ordered CdS0.8Se0.2 (R3m, No. 160) / PBE+D3 / theoretical largest gap near EF 0.678 eV / theoretical HOMO-LUMO energy gap ΔEHL 0.678 eV
ordered Ga0.75Al0.25N (P3m1, No. 156), C dopant on a N site (C(N)) (site 3 of 4), 1 in 16 / PBE+D3(BJ) / theoretical largest gap near EF 1.832 eV / theoretical HOMO-LUMO energy gap ΔEHL 0.000 eV; vs measured: Ga0.75Al0.25N (alloy, amorphous): optical gap = 4.1 eV (film, from transmission cutoff near 300 nm, UV-visible transmission)
ordered Mg0.75Zn0.25O (Cmmm, No. 65) / GGA-PBEsol / theoretical largest gap near EF 3.317 eV / theoretical HOMO-LUMO energy gap ΔEHL 3.317 eV
ScInSiGeO7 (P1, No. 1) / HSE03 / theoretical largest gap near EF 4.912 eV / theoretical HOMO-LUMO energy gap ΔEHL 4.912 eV